Computed values

TaWMo2As4 in Amm2 (on the lattice of TaWMo2P4) was studied in TPSS, where its D(E) averaged from about 0.2 eV below to about 0.2 eV above EF equals 0.370 states/eV per atom.

Within r2SCAN, NbRuPd in P6_3/mmc, hexagonal is found to have a D(E) averaged from about 0.2 eV below to about 0.2 eV above EF of 0.652 states/eV per atom, an isotropically averaged Drude plasma energy of 4.367 eV, a free-carrier plasma energy in the ab plane of 4.085 eV, a Drude ħω_p (c-axis component) of 4.882 eV, a bulk resistivity × MFP, directional mean of 12.18 10⁻¹⁶ Ω m² and a bulk resistivity × MFP, basal plane of 13.71 10⁻¹⁶ Ω m².

BaPd2Al in Pmmn, orthorhombic was studied in HSE12s+SOC (remark: doubtful), where its D(E) averaged from about 0.2 eV below to about 0.2 eV above EF equals 0.327 states/eV per atom.

Within HSEsol, RuAuZnSn in F-43m, cubic is found to have a D(E) averaged from about 0.2 eV below to about 0.2 eV above EF of 0.599 states/eV per atom and an avg. Fermi velocity vF of 5.628 10⁵ m/s.

Within vdW-DF-C09, W3N in P6322 is found to have a D(E) averaged from about 0.2 eV below to about 0.2 eV above EF of 0.536 states/eV per atom.

V2PdAuS4 in P-3m1 was studied in TM, where its D(E) averaged from about 0.2 eV below to about 0.2 eV above EF equals 0.416 states/eV per atom.

Within PBEsol, Mo3Nb3Pt2 in R32, rhombohedral (remark: doubtful: the average over energy may be far from the value at the Fermi level itself, and can even change the other way) is found to have a D(E) averaged from about 0.2 eV below to about 0.2 eV above EF of 1.228 states/eV per atom.

NiAgCu2 in P2/m was studied in WC, where its D(E) averaged from about 0.2 eV below to about 0.2 eV above EF equals 0.544 states/eV per atom and its avg. Fermi velocity vF equals 4.758 10⁵ m/s.

Within r2SCAN, ZrAl7 in Fm-3m, cubic (remark: doubtful) is found to have a D(E) averaged from about 0.2 eV below to about 0.2 eV above EF of 0.548 states/eV per atom.

Y3Ru2Ni in P4/mmm (+2% biaxial strain in the (110) plane, other dimensions held) was studied in LDA, where its D(E) averaged from about 0.2 eV below to about 0.2 eV above EF equals 0.441 states/eV per atom, its energy relative to the unstrained structure equals 11.69 meV atom⁻¹ and its mean in-plane stress (negative in compression) equals 4.953 GPa.

Within TM, HfRhSi2 in Pmn2_1, orthorhombic (lattice fixed to that of HfNiSi2) is found to have a D(E) averaged from about 0.2 eV below to about 0.2 eV above EF of 0.358 states/eV per atom.

Nb2Ni in I4/mcm, tetragonal was studied in rVV10, where its D(E) averaged from about 0.2 eV below to about 0.2 eV above EF equals 1.229 states/eV per atom.

ScTaTi2P2 in I4mm, tetragonal was studied in r2SCAN-L, where its D(E) averaged from about 0.2 eV below to about 0.2 eV above EF equals 0.453 states/eV per atom.

Within HSE06, TaRhCo in P6_3/mmc, hexagonal is found to have a D(E) averaged from about 0.2 eV below to about 0.2 eV above EF of 0.689 states/eV per atom, a Hill-averaged shear modulus GH of 104.0 GPa, a Young's modulus (Voigt–Reuss–Hill average) of 277.5 GPa, an elastic constant C11 of 469.4 GPa, an elastic constant C12 of 234.3 GPa and an elastic constant C13 of 160.7 GPa.

TiF in R-3m (-1% biaxial strain in the (0001) plane) was studied in vdW-DF2, where its D(E) averaged from about 0.2 eV below to about 0.2 eV above EF equals 0.342 states/eV per atom and its avg. Fermi velocity vF equals 1.684 10⁵ m/s.

Within SOGGA, RbNaHgF6 in P312, trigonal is found to have a D(E) averaged from about 0.2 eV below to about 0.2 eV above EF of 1.220 states/eV per atom.

Within PBEsol, RuAl in P2/m, monoclinic (lattice fixed to that of AgAl) is found to have a D(E) averaged from about 0.2 eV below to about 0.2 eV above EF of 0.961 states/eV per atom, an isotropically averaged Drude plasma energy of 3.457 eV and a bulk resistivity × MFP, directional mean of 12.91 10⁻¹⁶ Ω m².

Within LDA, Cu2PS4 in I-42m, tetragonal is found to have a D(E) averaged from about 0.2 eV below to about 0.2 eV above EF of 0.933 states/eV per atom.

SrIrRhB2 in I-4m2, tetragonal was studied in r2SCAN+rVV10, where its D(E) averaged from about 0.2 eV below to about 0.2 eV above EF equals 0.125 states/eV per atom.

Within HSE06, TiCu2 in P4/nmm, tetragonal is found to have a D(E) averaged from about 0.2 eV below to about 0.2 eV above EF of 0.439 states/eV per atom.

BaIr2As2 in I4/mmm, tetragonal was studied in SCAN+rVV10, where its D(E) averaged from about 0.2 eV below to about 0.2 eV above EF equals 0.514 states/eV per atom.

Within SCAN, Ta3Ti2CN4 in P-6m2, hexagonal is found to have a D(E) averaged from about 0.2 eV below to about 0.2 eV above EF of 0.327 states/eV per atom, a spin polarisation in the vicinity of the Fermi level of 45.20 % and a max. atomic spin moment ms of 0.512 μ_B.

Within r2SCAN, LaAgSi in I-4m2, tetragonal is found to have a D(E) averaged from about 0.2 eV below to about 0.2 eV above EF of 0.666 states/eV per atom, an isotropically averaged Drude plasma energy of 2.630 eV, a free-carrier plasma energy in the ab plane of 2.967 eV, a Drude ħω_p (c-axis component) of 1.772 eV, a bulk resistivity × MFP, directional mean of 23.79 10⁻¹⁶ Ω m² and a bulk resistivity × MFP, basal plane of 18.78 10⁻¹⁶ Ω m².

Within r2SCAN, RhPtAl2 in Pmmm, orthorhombic is found to have a D(E) averaged from about 0.2 eV below to about 0.2 eV above EF of 0.281 states/eV per atom, an avg. Fermi velocity vF of 7.472 10⁵ m/s, an isotropically averaged Drude plasma energy of 6.599 eV, a bulk resistivity × MFP, directional mean of 11.42 10⁻¹⁶ Ω m² and a ΔE (vs. I4/mmm phase) of 7.30 meV atom⁻¹.